DFT results

Formula & Symmetry & Method & Result \\
\hline
K2ZnAt4O12·2H2O & C2 & DFT (r2SCAN) & nearest neighbours (O–H) 1.00 Å; nearest neighbours (At–O) 1.93 Å; nearest neighbours (Zn–O) 1.98 Å; nearest neighbours (K–O) 2.69 Å \\
Ta3SnB2 & P6_3/mmc & DFT (r2SCAN) & mean interband ε2 from 800 to 2500 nm 30 \\
WMoS4 & P-6m2 & r2SCAN+rVV10 shifted to the HSE06 gap & refractive index at 589 nm (across c) 4.61; refractive index at 589 nm (along c) 3.07 \\
V6FeRh & Cmmm & DFT (r2SCAN) & wavelength (dip in reflectance) 460 nm; reflectance (dip in reflectance) 55 % \\
SrGa2Se4 & I422 & r2SCAN+rVV10 shifted to the HSE06 gap & refractive index at 589 nm (across c) 2.48; refractive index at 589 nm (along c) 2.72 \\
TaAsO4 & Pc & DFT (r2SCAN) & electrons per atom (filled shells, Ta 5d) 2.3; band centre from the valence band top (filled shells, Ta 5d) -4.64 eV; electrons per atom (filled shells, As 4s) 1.4; band centre from the valence band top (filled shells, As 4s) -6.75 eV; electrons per atom (filled shells, As 4p) 1.6; band centre from the valence band top (filled shells, As 4p) -4.42 eV \\
TiGaAl & Cmcm & DFT (r2SCAN) & electrons per atom (filled shells, Ti 3d) 3.0; band centre from the Fermi level (filled shells, Ti 3d) -1.38 eV; electrons per atom (filled shells, Ga 4s) 1.1; band centre from the Fermi level (filled shells, Ga 4s) -6.35 eV; electrons per atom (filled shells, Ga 4p) 2.3; band centre from the Fermi level (filled shells, Ga 4p) -3.13 eV \\
LaAu4Ga2Al & R-3m & DFT (r2SCAN) & electrons per atom (filled shells, La 5d) 2.2; band centre from the Fermi level (filled shells, La 5d) -2.57 eV; electrons per atom (filled shells, La 4f) 0.2; band centre from the Fermi level (filled shells, La 4f) -2.18 eV; electrons per atom (filled shells, Au 5d) 9.6; band centre from the Fermi level (filled shells, Au 5d) -5.28 eV \\